Simulation summary

Sr2SiO4 (I4/mmm) | GGA-PBEsol | conduction-band effective mass: 0.53 m₀
In3Ga5Sb8 (P-4m2), neutral In vacancy (site 2 of 2), 32-atom cell | r²SCAN | mean outward relaxation of the nearest neighbours around the defect: -0.419 Å | maximum host-atom displacement: 0.468 Å
keatite (SiO2), point defect Fe(Si) (site 1 of 2), 1 out of 12 | r²SCAN (remark: doubtful) | substitutional energy: 6.35 eV
ordered LaIr2In0.5Ga1.5 (P-4m2), point defect Ru(Ir) (site 1 of 3), dopant: Ru, 12.5% | HSE12s | electronic density of states near the Fermi level (within about 0.4 eV): 0.382 states/eV per atom
Ta6GaSb (Pm-3), point defect Mo(Ta), 1 out of 24 | r²SCAN | lattice parameter a: 5.214 Å | average nearest-neighbor distance at the 14-coordinate dopant site: 3.020 Å | ΔV/V (per-atom volumes): -0.526 %
CaCu2Al2 (I4/mmm), point defect Ga(Al), 1 out of 10 | r²SCAN | electronic density of states near the Fermi level (within about 0.4 eV): 0.460 states/eV per atom
body-centered tetragonal Sn (I4/mmm), (101)-oriented surface, d_slab = 15.4 Å | r²SCAN | surface energy σ: 0.35 J/m2 [measured: Sn (I41/amd): mean surface energy 0.673 J/m² (at melting point, in vacuum, zero creep)]
SnGe2 (Imma), (001)-oriented surface, 6.0 Å thick hydrogen-passivated film | GGA-PBEsol | conduction band minimum below the vacuum level: 3.73 eV
VSnS4 (P21/c) | GGA-PBEsol | polycrystalline longitudinal sound velocity: 4.995 km s⁻¹ | aggregate shear-wave velocity VS: 2.938 km s⁻¹ | Debye characteristic temperature from elastic data: 365.1 K
Pd2TeSe6 (P-31m) | HSE12s | electronic density of states near the Fermi level (within about 0.2 eV): 0.357 states/eV per atom
Ti2Co, slab cut parallel to the (001) plane, approx. thickness: 10 Å, orientation: {100} (parent cubic basis), substitution: V for outermost Ti | r²SCAN | vacuum work function: 3.87 eV
TiMo2, (110) film, about 11 Å thick, with Nb for the outermost Ti | SOGGA (remark: doubtful) | electronic density of states near the Fermi level (within about 0.2 eV): 0.780 states/eV per atom
ordered CuIn0.5Al0.5O2 (Pmma), point defect V(Al)⁰, 32-atom supercell | DD-r²SCANH (remark: doubtful) | calculated largest eigenvalue gap in the neighborhood of the Fermi level: 0.525 eV
Nb2MoGe2 (P4/mbm) | PET-OMat-S (machine-learned potential) | ΔEf: -0.28 eV atom⁻¹
ordered CdSiP0.5As1.5 (C2) | vdW-DF-C09 | calculated energy gap: 0.91 eV
SrPdSb (I4_1md), (100)-oriented surface, d_slab = 6.7 Å | GGA-PBEsol | surface energy σ: 0.98 J/m2